tetragonal FrNa$_{2}$AsS$_{4}$ [I$\bar{4}$2m] was studied in DFT-PBEsol, where its mean atomic volume equals 28.4 Å³/atom.
monoclinic InGa$_{3}$TeSe$_{2}$S [Cm] was studied in rVV10, where its harmonic average of the effective mass of holes over crystal directions equals 0.271 m₀, its modulus of rigidity (Hill average) equals 14.74 GPa, its E$_{VRH}$ equals 37.59 GPa, its highest phonon frequency at q = 0 for the cell used in the calculation equals 281.6 1/cm, its energy relative to the composition-weighted average of In$_{4}$TeSe$_{2}$S and Ga$_{4}$TeSe$_{2}$S in their Cm forms equals 8.484 meV atom⁻¹ and its polycrystalline Poisson's ratio ν (Hill average) equals 0.275.
Within SG4, monoclinic BeCdSn$_{2}$SbAs$_{3}$ [Cm] ((001) in-plane biaxial strain of -3.6%) is found to have a strain energy of 18.05 meV atom⁻¹ and a mean in-plane stress (negative in compression) of -3.178 GPa.
Within PET-MAD-S 1.6 (machine-learned potential), tetragonal IrAlCu$_{6}$ [P4/mmm] is found to have a bulk elastic modulus of 156 GPa.